CuFr2F6 [No. 225], O_i^0, supercell size: 36 atoms, reference: pure elements by r2SCAN (remark: doubtful: the cells may differ in a second way, such as a distortion that only some of them made, so their differences needn't come from the stated change) -> defect formation energy 2.28 eV
HgNa2Br4 [No. 65], V_Na^0, supercell size: 28 atoms, reference: pure elements by HSE06 (remark: doubtful: it includes the strain energy of another functional's geometry) -> defect formation energy 4.65 eV